O2P3S3 [I4/mmm, No. 139] was studied in MACE-MPA-0+D3(BJ) (machine-learned potential), where its frequency of the lowest Γ-point optical mode (negative values denote imaginary frequencies) equals -465.5 cm^-1.
Within PET-OMAD-S+D3(BJ) (machine-learned potential), LiBa4CuC2O10 [I-42m] (+1.5% uniaxial strain along [100]) is found to have a frequency of the lowest Γ-point optical mode (negative values denote imaginary frequencies) of 68.98 cm^-1.
Within SevenNet-l3i5 (machine-learned potential), AgBr6Cu [R-3, No. 148] (remark: doubtful: it relaxed to a cell whose proportions differ from the given one's by over 8%) is found to have a frequency of the lowest Γ-point optical mode (negative values denote imaginary frequencies) of 22.70 cm^-1.
PtAuNi2Si2 [P3m1] was studied in PET-OMat-S (machine-learned potential), where its frequency of the lowest Γ-point optical mode (negative values denote imaginary frequencies) equals 75.45 cm^-1.
SSeSi [I2_12_12_1, No. 24] was studied in r2SCAN, where its frequency of the lowest Γ-point optical mode (negative values denote imaginary frequencies) equals 72.85 cm^-1, its average κL at 300 K equals 7.914 W m-1 K-1 and its direction-averaged lattice contribution to the thermal conductivity at 300 K with every element isotopically pure equals 8.222 W m-1 K-1.
Within r2SCAN, LaNO2Sc2 [P-3m1, No. 164] is found to have a frequency of the lowest Γ-point optical mode (negative values denote imaginary frequencies) of 125.1 cm^-1.
Within PET-OMat-S (machine-learned potential), AsGa5N4 [Imm2, No. 44] (lattice fixed to that of Al5N4As) is found to have a frequency of the lowest Γ-point optical mode (negative values denote imaginary frequencies) of 92.20 cm^-1.
Hf2AlSiGe [Imm2] was studied in r2SCAN, where its frequency of the lowest Γ-point optical mode (negative values denote imaginary frequencies) equals 76.34 cm^-1.
Within PBEsol, MoSi2-type AlAu2 is found to have a frequency of the lowest Γ-point optical mode (negative values denote imaginary frequencies) of 91.42 cm^-1.
ordered AlP0.25As0.75 [Pmm2, No. 25] (uniaxially strained by -1.5% along [001]) was studied in r2SCAN, where its frequency of the lowest Γ-point optical mode (negative values denote imaginary frequencies) equals 94.35 cm^-1, its average κL at 300 K equals 57.72 W m-1 K-1 and its direction-averaged lattice contribution to the thermal conductivity at 300 K with every element isotopically pure equals 57.72 W m-1 K-1.
Cl2INa [P6_3/mmc, No. 194] was studied in r²SCAN+D3(BJ), where its frequency of the lowest Γ-point optical mode (negative values denote imaginary frequencies) equals -25.16 cm^-1, its direction-averaged optical dielectric constant equals 3.177 and its n∞ (orientational average) equals 1.782.
Within HSE06, FeRe2Sn3 [Cmmm, No. 65] (remark: doubtful) is found to have a frequency of the lowest Γ-point optical mode (negative values denote imaginary frequencies) of 22.97 cm^-1.
Within HSE06+D3(BJ), SiP [C2/m] (+3% uniaxial strain along [010], other dimensions held) is found to have a frequency of the lowest Γ-point optical mode (negative values denote imaginary frequencies) of 99.94 cm^-1.
Within PET-OMat-S (machine-learned potential), Bi-I (uniaxially strained by -1.5% along [1-100]) is found to have a frequency of the lowest Γ-point optical mode (negative values denote imaginary frequencies) of 76.75 cm^-1.
MoN2Zn [P6_3mc, No. 186] (under biaxial strain of +2% in the (10-10) plane) was studied in PET-MAD-S 1.6 (machine-learned potential), where its frequency of the lowest Γ-point optical mode (negative values denote imaginary frequencies) equals 62.92 cm^-1.
Ca4Ga6O13 [I-43m, No. 217] was studied in HSE12s, where its frequency of the lowest Γ-point optical mode (negative values denote imaginary frequencies) equals 65.39 cm^-1.
Within PBEsol, AgNa2RbSSe [Imm2, No. 44] is found to have a frequency of the lowest Γ-point optical mode (negative values denote imaginary frequencies) of -74.64 cm^-1.
Within PBEsol, RbK2LaBr6 [R3] is found to have a frequency of the lowest Γ-point optical mode (negative values denote imaginary frequencies) of 34.40 cm^-1, a direction-averaged optical dielectric constant of 2.728, a n∞ (orientational average) of 1.652 and an optical birefringence (extraordinary minus ordinary) of -0.002.
Within PET-OMat-S (machine-learned potential), Al4As3In3P4 [R3m, No. 160] (lattice fixed to that of In3Al4P4Sb3) is found to have a frequency of the lowest Γ-point optical mode (negative values denote imaginary frequencies) of 31.19 cm^-1.
BaN2Ti [I-42d, No. 122] (under 5 GPa pressure) was studied in PBEsol, where its frequency of the lowest Γ-point optical mode (negative values denote imaginary frequencies) equals 83.52 cm^-1, its direction-averaged optical dielectric constant equals 7.978, its n∞ (orientational average) equals 2.825 and its optical birefringence (extraordinary minus ordinary) equals -0.202.
Within PBEsol, Nowotny–Juza AsLiZn is found to have a frequency of the lowest Γ-point optical mode (negative values denote imaginary frequencies) of 184.0 cm^-1 and an optical birefringence (extraordinary minus ordinary) of 0.000.
Sr3Sc2O6 [I4/mmm] (-1.2% biaxial strain in the (001) plane) was studied in r2SCAN, where its frequency of the lowest Γ-point optical mode (negative values denote imaginary frequencies) equals 75.09 cm^-1, its direction-averaged optical dielectric constant equals 3.748, its n∞ (orientational average) equals 1.936 and its optical birefringence (extraordinary minus ordinary) equals -0.013.
AuMg4Tl [I422, No. 97] was studied in PET-OMat-S (machine-learned potential), where its frequency of the lowest Γ-point optical mode (negative values denote imaginary frequencies) equals 50.36 cm^-1.
Within PBEsol, MoZr4 [I4/m, No. 87] is found to have a frequency of the lowest Γ-point optical mode (negative values denote imaginary frequencies) of 82.56 cm^-1, an ab-plane electron-phonon resistivity at 300 K of 60.53 uOhm cm, a phonon-induced electrical resistivity in the c direction at 300 K of 48.34 uOhm cm, an EPC constant λ of 1.065 and an electron mean free path λ (300 K) of 1.826 nm.
Within HSE06, AuCu2Mg [I4/mmm, No. 139] is found to have a frequency of the lowest Γ-point optical mode (negative values denote imaginary frequencies) of 121.5 cm^-1.
Ba2InO3F [P4/nmm] was studied in SevenNet-0 (machine-learned potential), where its frequency of the lowest Γ-point optical mode (negative values denote imaginary frequencies) equals 35.03 cm^-1.
Ca2Mg3Pd2 [C2/m, No. 12] (under biaxial strain of +1% in the (001) plane) was studied in PBEsol, where its frequency of the lowest Γ-point optical mode (negative values denote imaginary frequencies) equals 75.98 cm^-1.
BaPb3O4 [I4mm] (-0.75% uniaxial strain along [100]) was studied in r2SCAN, where its frequency of the lowest Γ-point optical mode (negative values denote imaginary frequencies) equals 58.84 cm^-1, its direction-averaged optical dielectric constant equals 5.319 and its n∞ (orientational average) equals 2.306.
Within r2SCAN, BeBi4CdSi2 [I-4, No. 82] is found to have a frequency of the lowest Γ-point optical mode (negative values denote imaginary frequencies) of 36.27 cm^-1.
B4InNP4 [R3m, No. 160] was studied in GFN1-xTB (tight binding), where its frequency of the lowest Γ-point optical mode (negative values denote imaginary frequencies) equals 72.10 cm^-1.
Within r2SCAN, CSi [I2_12_12_1, No. 24] is found to have a frequency of the lowest Γ-point optical mode (negative values denote imaginary frequencies) of 253.2 cm^-1.
SrAg2PbS4 [I-42m] was studied in r2SCAN, where its frequency of the lowest Γ-point optical mode (negative values denote imaginary frequencies) equals 59.64 cm^-1.